Task: estimate the r2SCAN+rVV10 result for the reaction Hf-O + NH3 → Hf-NH2 + H-O of one molecule with one Hf-O bond in La₂Hf₂O₇ with an amorphous structure (lowest found in a search over such bonds) (remark: this method missed its lab check on reaction energies; a learned potential made the glass; the search is unsure in glasses with a metal; the attacked bond doesn't fully break).
Answer: ΔE_rxn (vs. free molecule + empty glass, negative = favourable) -0.03 eV

Q: What does r2SCAN on r2SCAN+rVV10 geometries give for a C atom (bonded to O and 2 C; one of 2 alike) of intact adsorbed acetylacetone (enol) on bare In0.5Ga0.5As(110) (coverage 0.69 per nm²) (remark: the alloy is an ordered stand-in)?
A: The ground-state q_Bader(C) is 0.59 e.

Task: estimate the r2SCAN+rVV10 result for the reaction GeH3SiH3(g) → GeH2SiH3* + H* (dissociative adsorption) at the two atoms of one dimer (bare Si and bare Si) on (001)-oriented Si with an otherwise Cl-saturated 2×1 surface reconstruction (2.36 nm² cell) (remark: so low a frequency is only rough).
Answer: lower bound for the imaginary frequency ν‡ at the saddle point 141 cm-1

Task: estimate the PBE0-D3(BJ)/SMD//B3LYP-D4 result for the aqueous cleavage of the Si-Ge bond of SiH2(GeH3)-GeH3 (a cluster model of SiGe) by OH⁻ (6 further explicit waters, etchant at 1 mol/L, associative path) (remark: this method missed its lab check).
Answer: ΔG of the product complex vs. separated reactants (25 °C) -42.6 kJ/mol

Q: What does RPBE on rescaled r2SCAN geometries give for a free-standing [21̄1̄0] NW (diameter 0.64 nm) of Re in P6₃/mmc, hexagonal (6 atoms per repeat)?
A: The g(EF), electronic density of states per atom at the Fermi level is 1.27 states/(eV atom).

Task: estimate the optB88-vdW//rev-vdW-DF2 result for the reaction SiH3Cl* → SiH2Cl* + H* on Si-terminated C54-TiSi2(111) precovered with 3.7 N(CH3)2 per nm² (1.36 nm² cell) (remark: not checked against measurements; an adsorbed state may be short-lived; it may split as it lands; the layer rearranges into a higher form than its reference, and a lower one may exist).
Answer: energy of reaction with all species adsorbed separately -0.20 eV

Q: What does r2SCAN+rVV10 give for Zr adatom on a free-standing 1H-WS₂ monolayer with two neighbouring V_S2 column vacancies, top and bottom S missing in each (at the transition state for passing through)?
A: The E_def(sheet) is 3.17 eV.

Task: estimate the r2SCAN on r2SCAN+rVV10 geometries result for an N atom (in C7H12NOZr; bonded to 2 C and Zr) of the adsorbed product of the step O-Zr(C5H5)(NMe2)2* + H2O → O-Zr(C5H5)(NMe2)(OH)* + HNMe2 (earlier: ZrCp(NMe2)3 binds at O-H and loses NMe2 as HNMe2) on a-Ta₂O₅ functionalized with OH at 4.7 groups/nm² (coverage 0.79 per nm²) (remark: one small patch, and a learned potential made the glass; the surface is metastable, as it has a lower form; the product may have lower forms).
Answer: ground-state q_Bader(N) -1.28 e, Bader charge on core-ionised N, counting the hole's positive charge -1.20 e and Bader electrons gained by the adsorbate upon core-hole creation (overestimates the charge transfer) 0.13

Task: estimate the PBE0-D3(BJ)/SMD//B3LYP-D4 result for acid hydrolysis of the Sc–O bond in the Sc₂O₃ cluster model ScF₂(H₂O)-OSc(OH)₂(H₂O) by aqueous H₃O⁺ (3 further explicit waters, etchant at 1 mol/L, hydrolysis) (remark: this method missed its lab check; the metal has fewer neighbors than in many solids, so may react far more easily than its film; the metal may hold too few waters; ωB97M-V's barriers on metals are below measured ones; forms with a further bridge, which can be much lower, were left out).
Answer: Δ‡G at 25 °C (greatest increase from the reactants or any preceding local minimum) 41.8 kJ/mol and common logarithm of the transition-state theory (TST) rate per bond per second in 1 molar etchant at 25 °C 5.5

Q: What does r2SCAN+rVV10 give for a shorted MIM structure with cobalt-terminated CoAl(001) plates and a (001)-oriented P4mm PbTiO₃ insulator (16 cation planes thick, ending in TiO2 below and PbO above, CsCl-type CoAl strained to fit the film, abrupt single-domain model, polarized away from the top interface, planes counted from the interface that the polarization points away from) (remark: not checked against measurements)?
A: The polar cation–anion offset (out of plane, cation plane no. 7) is 0.37 angstrom, the polar cation–anion offset (out of plane, cation plane no. 8) is 0.29 angstrom, the polar cation–anion offset (out of plane, cation plane no. 9) is 0.37 angstrom, the polar cation–anion offset (out of plane, cation plane no. 10) is 0.29 angstrom, the polar cation–anion offset (out of plane, cation plane no. 11) is 0.37 angstrom and the polar cation–anion offset (out of plane, cation plane no. 12) is 0.28 angstrom.

Task: estimate the r2SCAN with semicore states result for a Ga atom (bonded to 4 O at 1.82 to 1.90 Å) (the higher in coupling of 2 such) in a-Ga-Zn-O (cation ratio Ga:Zn = 1:1) (defect-free, quenched sample 6) (remark: such values missed their lab check; a learned potential made the glass).
Answer: quadrupole interaction constant C_Q of the ⁷¹Ga nucleus 27.0 MHz

Q: What does LAK on r2SCAN geometries give for an O atom (bonded to 2 In and 1 Ga at 1.87 to 2.14 Å) (the higher in coupling of 2 such) in a-In-Ga-O (cation ratio In:Ga = 2:1) (defect-free, quenched sample 8) (remark: such values missed their lab check; a learned potential made the glass)?
A: The ¹⁷O NMR quadrupolar coupling parameter C_Q is 3.65 MHz.

Task: estimate the r2SCAN molecular dynamics result for the recoil ejection of H from the surface of Ge(100)-(2×1) where each dimer bears one SH on one atom and one H on the other, the SH all on the same side of the row (kick along the outward normal to the H atom, which has 1 H-S bond to the surface and is outermost, 1.28 nm² cell at 0 K, one trajectory after a recoil of 4.562 eV).
Answer: force on H at 1.86 fs (positive back toward the surface) 2.20 eV/Å, force on H at 3.95 fs (positive back toward the surface) 3.24 eV/Å, force on H at 6.58 fs (positive back toward the surface) 2.19 eV/Å, force on H at 11.15 fs (positive back toward the surface) 0.76 eV/Å and force on H at 18.01 fs (positive back toward the surface) 0.05 eV/Å

Q: What does r2SCAN give for a Ga atom (with a share of the trapped electrons; neighbours O at 1.87, 1.96 and 2.02 Å; nearest metal Ga at 2.53 Å; 5.79 Å from the defect) at interstitial H (charge -1; as a hydroxyl; nearest metals Ga at 2.5 Å, Ga at 2.5 Å, Ga at 2.7 Å, Ga at 2.9 Å and Ga at 3.1 Å) in amorphous Ga2O3 (remark: such values missed their lab check; a learned potential made the glass; metals trap two of the electrons; the sign means little, as η is near 1)?
A: The quadrupole interaction constant C_Q of the ⁷¹Ga nucleus is 22.9 MHz and the quadrupolar asymmetry parameter ηQ is 0.99.

Q: What does HSE06 give for Cr in an interstitial position in GaAs (charge +1, 5 unpaired electrons)?
A: The isotropic on-site force constant of Cr is 4.9 eV/Å².

Q: What does r2SCAN on HSE06 geometries give for the Be–Be complex (Be_{B}–Be_{B}) in hexagonal BN (at the measured lattice, charge 0, spin 1, about C1 symmetry, nucleus: B with 3 N at 1.42 to 1.44 Å, 1.42 Å from the atom with the most spin)?
A: The ¹¹B quadrupolar coupling constant CQ is 3.91 MHz and the Voronoi atomic spin population ρ is 0.003 electrons.

Q: What does r2SCAN+rVV10 give for 6-layer WSe₂ with AbA BcB CaC AbA CaC AbA stacking (sites lettered from the bottom, anions in capitals)?
A: The in-plane lattice constant held at the single-layer value is 3.303 angstrom, the change in electrostatic potential from the bottom vacuum to the top vacuum is -145.3 mV and the 2D electric polarization along the upward surface normal is -1.287 pC/m.

Q: What does PBEsol on HSE06 geometries give for Mg on Hf's site next to S on O's site in monoclinic HfO2 in P21/c (charge +1, spin 1/2, on the O site with 3 Hf at a mean 2.08 Å, about C1 symmetry, nucleus: Hf with 7 O at 2.02 to 2.25 Å and 1 S at 3.15 Å, 3.15 Å from the atom with the most spin) (remark: this charge is never the stable one; the isotropic part lacks core polarization)?
A: The Hf-177 isotropic HFCC is 14.6 MHz and the dipolar ¹⁷⁷Hf hyperfine coupling constant T (A∥ = a_iso + 2T) is 1.44 MHz.

Task: estimate the r2SCAN-D4//ωB97X-D3(BJ) result for the product-side complex on the gas-phase ligand-exchange pathway from MoH(O)₂Br + AlH₃ to MoH₂(O)₂ + AlH₂Br (singlet) (remark: not checked against measurements).
Answer: enthalpy at 298 K with respect to the infinitely separated reactants -173.8 kJ/mol

Q: What does r2SCAN+rVV10 give for the reaction Hf-O + H2 → Hf-H + H-O of one molecule with one Hf-O bond in Hf₂Si₂O₅N₂ with an amorphous structure (at one 2.17 Å bond picked as typical, with the attacked Hf bonded to 6 O and 1 N, and the leaving O to 1 Si and 2 Hf at angles of 98° and 121° to the bond, at the transition state) (remark: a learned potential made the glass; other bonds change too; the attacked bond doesn't fully break)?
A: The imag. freq. (rest of host fixed) is 542 cm-1, the interatomic distance from the attacked Hf center to the leaving-group O is 2.32 angstrom, the separation between the Hf under attack and the incoming molecule's attacking H is 2.15 angstrom, the internuclear distance r between the attacking and transferred H atoms of the molecule is 1.27 angstrom and the O(leaving)–H(transferred) distance is 1.09 angstrom.

Q: What does HSE06 give for Li on Ge's site in zinc-blende GeSi in F-43m (remark: not converged with the cell's size; may be too deep; a charge may not be stable; a less sure level)?
A: The charge-state transition level (+1/0) referenced to the VBM is 0.24 eV and the charge-state transition level (+1/0) under the CBM is 0.86 eV.

Q: What does r2SCAN+rVV10//rev-vdW-DF2 give for Sc(Me-amd)3 adsorbed on Al/Sc-terminated Al3Sc(111) precovered with 2.0 Me-amd per nm² (2.03 nm² cell, Me-amd: N,N'-dimethylacetamidinate) (remark: the same calculation in rev-vdW-DF2 missed its lab check on clean surfaces)?
A: The adsorption energy (negative values indicate binding) is -0.84 eV.

Task: estimate the harmonic transition-state theory on RPBE//rev-vdW-DF2 result for decomposition of Zr(CH₃)Cl₃* to ZrCl₃* + CH₃* on D0₂₃-structured (I4/mmm) ZrAl₃(110) with Al termination (remark: the saddle has no imaginary mode on a rigid slab).
Answer: log10 of the forward rate constant in s⁻¹ at 200 °C 8.9, log10 of the forward rate constant in s⁻¹ at 300 °C 9.9, log10 of the forward rate constant in s⁻¹ at 400 °C 10.5 and 300 °C reverse rate constant per site at unit coverages, log10(k/s⁻¹) 10.7

Q: What does HSE06 on r2SCAN+rVV10 geometries give for antipolar orthorhombic (Pbca) HfO2 with Lu on 6.25% of the cation sites and compensating vacancies on 1.56% of the O sites (clamped to the polar phase's (111) plane at 0% biaxial strain, in its own lowest orientation, one quasi-random Hf30Lu2O63 cell) (remark: not checked against measurements)?
A: The calculated bandgap (counting any defect levels) is 5.1 eV.

Task: estimate the r2SCAN result for cation-codoped polar orthorhombic HfO₂ containing Si (3.12% of cation sites) and Ce (3.12% of cation sites) (stress-free, one quasi-random Hf30SiCeO64 cell) (remark: not checked against measurements).
Answer: mean high-frequency relative permittivity 4.74

Task: estimate the DD-r2SCAN + one-dimensional multiphonon theory with HSE06 coupling result for F on O's site in cubic Sc2O3 in Ia-3 (net spin 0 μB at charge +1 and 1 μB at charge 0) (remark: from an extrapolated curve; other routes probably dominate; such values missed their lab check badly, and real capture can be far faster).
Answer: direct MPE electron capture cross section at room temperature (initial charge +1) 1.1e-14 cm²

Q: What does r2SCAN molecular dynamics give for the recoil ejection of N from the surface of TiN(111), with a full layer of O in the places of the next N (kick along the outward normal to the N atom, which has 6 N-Ti bonds to the surface and lies 2.18 Å below the highest atom, 0.93 nm² cell at 0 K, one trajectory after a recoil of 18.31 eV)?
A: The displacement of N along the outward surface normal after 37.29 fs is 3.55 angstrom, the displacement of N along the outward surface normal after 48.36 fs is 4.08 angstrom, the displacement of N along the outward surface normal after 57.92 fs is 4.53 angstrom and the displacement of N along the outward surface normal after 69.2 fs is 5.07 angstrom.

Task: estimate the HSE06 result for interstitial Pt in cristobalite-like GeSe2 in I-42d.
Answer: nearest-neighbor Pt-Se distance (charge state +2) 2.44 angstrom, nearest-neighbor Pt-Se distance (charge state +1) 2.47 angstrom, nearest-neighbor Pt-Se distance (charge state 0) 2.38 angstrom and nearest-neighbor Pt-Ge distance (charge state -2) 2.40 angstrom

Task: estimate the RPBE//rev-vdW-DF2 result for the reaction CoCp(CO)2* → Co(cyclo[CCHCHCHCH])(CO)2* + H* on Co/Si-terminated CoSi(100) precovered with 15.4 H per nm² (1.56 nm² cell) (remark: the barrier may be too high, as the path starts above the reactants' lowest state).
Answer: energy of the activated complex relative to the reactant in the gas phase 1.13 eV and coverage-induced shift of the transition-state energy from its clean-surface value, both relative to the gas phase 1.58 eV

Task: estimate the PBEsol on HSE06 geometries result for interstitial Rh in 4H-SiC in P63mc (4H polytype, charge +1, spin 1, about C3v symmetry, nucleus: Si with 4 C at 1.79 to 2.04 Å and 1 Rh at 2.17 Å, 2.17 Å from the atom with the most spin, mean of 3 alike) (remark: the ground state is unsure).
Answer: Voronoi atomic spin population ρ 0.048 electrons

Task: estimate the HSE06 result for W on Ga's site in InGaZnO4 in P2/m (Ga and Zn ordered in rows, charge +1, spin 1, about Cs symmetry, nucleus: Ga with 5 O at 1.86 to 2.17 Å, 3.36 Å from the atom with the most spin, mean of 2 alike).
Answer: Voronoi atomic spin population ρ 0.003 electrons, s contribution to the site's PAW-sphere spin magnetisation 0.001 electrons and PAW-sphere p spin population of the atom 0.001 electrons

Task: estimate the r2SCAN molecular dynamics result for the recoil ejection of Ni from the surface of bare NiSi(010), in the setting Pnma, whose b is the shortest axis (kick along the outward normal to the Ni atom, which has 3 Ni-Ni and 4 Ni-Si bonds to the surface and lies 0.03 Å below the highest atom, 1.13 nm² cell at 0 K, one trajectory after a recoil of 7.637 eV).
Answer: change in potential energy ΔU at t = 10.31 fs 0.69 eV, change in potential energy ΔU at t = 22.11 fs 1.94 eV, change in potential energy ΔU at t = 35.45 fs 3.00 eV, change in potential energy ΔU at t = 47.94 fs 3.71 eV, change in potential energy ΔU at t = 65.15 fs 4.51 eV and change in potential energy ΔU at t = 86.06 fs 5.27 eV